Formula; System; Functional; Remark; Energy of adsorption before reaction, with negative values for bound states [eV]; Reaction energy relative to the separated reactants [eV]
clean Si(001)-(2×1) with rebonded SB steps; "reaction C2H4(g) → C2H4* (addition to dangling bonds; one C atom bonds to each site) at the two atoms of the upper terrace's last dimer (bare Si and bare Si), periodic surface cell, 4.73 nm²"; r²SCAN+rVV10; "not checked against measurements; the steps were kept buckled, though a level form with spins is lower in some methods"; -0.63; -2.29